Computed values

Compound & Space group & Case & Method & Remark & Result \\
\hline
the reaction CH2N* → HCN* + H* on Si-terminated TaSi2(10-12) & - & - & r2SCAN+rVV10//rev-vdW-DF2 & the same calculation in rev-vdW-DF2 missed its lab check; the surface itself rearranges & forward activation barrier from the adsorbed reactant 1.59 eV \\
H/Si(001)-(2×1), H-covered everywhere but the reaction site & - & reaction SbH3(g) → SbH2* + H* (dissociative adsorption) at the two atoms of one dimer (bare Si and bare Si), surface cell area 2.36 nm² & transition-state theory on rev-vdW-DF2//r2SCAN+rVV10 & r2SCAN+rVV10 missed its lab check on barriers & log10 of the rate constant in s⁻¹ from the adsorbed state at 1000 °C 11.8 \\
rocksalt MgO with 4 Mg replaced by Be in a supercell of 16 formula units & - & one quasi-random cell, (001) film clamped to the lattice of TiN, space group P1, pseudocubic axes a ≤ b & PBEsol on r2SCAN+rVV10 geometries & not checked against measurements & mean Be Born charge Z* parallel to a 1.82 e; site-averaged b-axis Born effective charge of beryllium 1.85 e; average c-axis Born charge of beryllium 1.83 e; mean Mg Born charge Z* parallel to a 1.99 e; site-averaged b-axis Born effective charge of magnesium 1.99 e; average c-axis Born charge of magnesium 1.97 e \\
bond scission of adsorbed BHCl that gives BH* and Cl* on iridium (111) & - & - & r2SCAN+rVV10//rev-vdW-DF2 & not checked against measurements & surface reaction energy ΔE, each adsorbate in its own cell -0.75 eV \\
SF$_6$ on clean Ru(0001) & - & coverage 0.99 per nm², reacted: split into SF3 (on Ru) and 3 × F (on Ru), 3 S-F bonds opened & vdW-DF2 & the same calculation in r2SCAN+rVV10 missed its lab check; other products may be lower & adsorption energy of the reacted state relative to the gas-phase molecule (negative if exothermic) -4.53 eV \\
a-InGaZnO$_4$ (low density, 5.24 g/cc) & - & O atom (bonded to 2 In and 2 Ga; to 1 In and 2 Ga without the defect; 2.50 Å from the defect) at interstitial H (charge -1; as H on metal; nearest metals Ga at 1.6 Å, In at 2.0 Å, Ga at 2.9 Å, Ga at 3.1 Å and Ga at 3.1 Å) & HSE06 on r2SCAN geometries & such values missed their lab check; a learned potential made the glass; usually not the lowest form at this charge & ¹⁷O quadrupolar coupling constant C_Q -2.11 MHz \\
unsupported 10-cation-layer HfO$_2$ (112) slab cleaved from the tetragonal P42/nmc phase & - & indexed with a = 3.6 Å, b = 3.6 Å, c = 5.2 Å, no adsorbates & one-shot HSE06 on r2SCAN+rVV10 orbitals and geometries & not checked against measurements & ΔE$_{bulk}$ of the parent phase relative to the m-phase (P21/c) 155.5 meV per cation \\
the gas-phase dissociative electron attachment e⁻ + HMe-amd → CH3NC(CH3)NH + CH3⁻ & - & parent molecule: N,N'-dimethylacetamidine & CCSD(T)//ωB97X-D3(BJ) & not checked against measurements & thermodynamic threshold (T = 0 K) 3.28 eV \\
alpha-quartz SiO$_2$ & P3$_2$21, no. 154 & nitrogen substitutional on oxygen paired with the fluorine interstitial, charge +1, spin 1/2, about C1 symmetry, nucleus: F with 1 N at 1.33 Å, part of the defect, 1.33 Å from the atom with the most spin & HSE06 & in a test radical the isotropic part was over 25% off the all-electron value & ¹⁹F isotropic hfc constant 177 MHz; ¹⁹F dipolar hyperfine coupling T (A∥ = A$_{iso}$ + 2T) 339 MHz \\
Cu2O(100) with 5.6 bridging OH per nm² (a model of copper's native oxide) & - & reaction Hf(MeCp)2Me(OMe) → Hf(MeCp)2(OMe)* + Me* (Hf(MeCp)2Me(OMe) = methoxo(methyl)bis(methylcyclopentadienyl)hafnium), 1.43 nm² cell, gas at 10 Pa & transition-state theory on optB88-vdW//r2SCAN+rVV10 & r2SCAN+rVV10 missed its lab check on sticking probabilities; with estimated vibrations & log10 of the first-order rate constant for reaction of the adsorbed species, in s⁻¹, at 250 °C -0.1 \\
rutile SnO$_2$ & - & fluorine substitutional on oxygen paired with a tin vacancy, global-minimum configuration found for each charge state & DD-r2SCAN & not checked against measurements & lowest principal value of the force dipole tensor at defect charge q = -3, Fermi level at the top of the valence band (positive when it dilates the crystal) 7.4 eV; middle of the three eigenvalues of the elastic dipole P, charge state q = -3, Fermi level pinned at the VBM, P > 0 for expansion 10.7 eV; highest principal component of the elastic dipole tensor, P$_{max}$ (charge state -3, Fermi level at the valence band maximum, positive for expansion of the host) 15.2 eV \\
clean W(110) & - & Cl atom (bonded to 3 W of the surface) of reacted HCl (split into Cl (on W) and H (on W)), areal coverage of 0.88 per square nanometer & PBEsol ΔSCF on r2SCAN+rVV10 geometries & its lab check passed, but had no case like this; other products may be lower & chlorine 2p3/2 electron binding energy below the Fermi level after calibration against a single experimental peak 199.66 eV \\
beta-Ga2O3 & C2/m & interstitial N, charge +1, spin 1, about Cs symmetry, nucleus: O with 3 Ga at 1.84 to 1.92 Å, 2.69 Å from the atom with the most spin, mean of 2 alike & HSE06 & - & isotropic hyperfine interaction with the oxygen-17 nucleus -9.55 MHz; uniaxial hyperfine constant b of the oxygen-17 nucleus (A∥ = a + 2b) -2.31 MHz; ¹⁷O C$_Q$ 6.85 MHz; EFG asymmetry parameter η 0.08; Voronoi spin population of the atom 0.029 electrons; atomic s spin population ρ$_s$ (PAW sphere) 0.002 electrons \\
HF/HCl-induced Ge–Si scission in GeH$_2$(SiH$_3$)-SiH$_3$ (a cluster mimicking SiGe) in aqueous medium & - & 3 more waters included explicitly, 1 mol dm⁻³ etchant with its components already associated, proceeds directly with no adduct & ωB97M-V/C-PCM//B3LYP-D4 & this method missed its lab check & Gibbs energy change ΔG for forming the prereaction complex from the separated reactants at 25 °C 41.5 kJ/mol; free-energy barrier from the separated reactants at 25 °C for forming Ge–F and breaking Ge–Si with 3 H transfers 172.2 kJ/mol; ΔG$_{PC}$ relative to isolated reactants (T = 25 °C) 22.1 kJ/mol \\
amorphous In-Ga-Zn-O (In:Ga:Zn = 1:3:6) & - & Zn atom (bonded to 4 O; 2.78 Å from the defect) (the lower in coupling of 2 such) at interstitial H (charge +1; as a hydroxyl; nearest metals Zn at 2.5 Å, In at 2.5 Å, Zn at 2.8 Å, In at 2.8 Å and Zn at 2.8 Å) & r2SCAN & such values missed their lab check; a learned potential made the glass & ⁶⁷Zn C_Q 32.8 MHz; EFG asymmetry parameter η 0.14 \\
SiH$_2$Cl$_2$(ads) on Ti$_5$Si$_3$(0001) with Si/Ti termination & - & - & r2SCAN+rVV10//rev-vdW-DF2 & the same calculation in rev-vdW-DF2 missed its lab check on binding energies; run without spin, with rev-vdW-DF2's change with spin added; the program warned about an electronic state; some starts fell apart, so it may be short-lived & harmonic Gibbs free energy of adsorption at 10 Pa and 200 °C -1.53 eV; harmonic Gibbs free energy of adsorption at 10 Pa and 300 °C -1.26 eV; harmonic Gibbs free energy of adsorption at 10 Pa and 400 °C -1.00 eV \\